Simulation summary

| Crystal | Symmetry | Functional | Frequency of the lowest Γ-point optical mode (negative values denote imaginary frequencies) [cm⁻¹] |
|---|---|---|---|
| Pt3S2Se4 | P-3m1, no. 164 | r²SCAN+D3(BJ) | 25.23 |
| ordered CsK0.5Rb0.5PtC2 | Cm, no. 8 | HSE06 | 32.16 |